DFT results

r²SCAN run on Ra₂BaZrO₅ (radium barium zirconium oxide) (P4/mmm, no. 123) finished: density = 7.43 g/cm³, energy above competing phases = 23 meV/atom, cohesive energy = 5.89 eV/atom